Crystal  Method  Refractive index (RI)  Birefringence δ
double perovskite NbScCa₂O₆  r2SCAN, of the electrons alone, at long wavelengths  2.130  0.023
double perovskite MgLa₂GeO₆  r2SCAN, of the electrons alone, at long wavelengths  2.094  0.040